DFT results

- CsBaF3 [R-3]: r2SCAN magnetic moment 0.00 μB/atom
- B2Rh5Sc3 [P4/mbm, #127]: PBE magnetic moment 0.00 μB/atom